CaCsCO3F (P-6m2, hexagonal)
functional: r2SCANh
calculated minimum direct energy gap: 5.820 eV

Mg2STe (P3m1), -1% uniaxial strain along [0001]
functional: sX-LDA
calculated minimum direct energy gap: 2.042 eV
ΔE vs. the undeformed cell: 0.498 meV/atom
uniaxial tensile stress (negative in compression): -0.572 GPa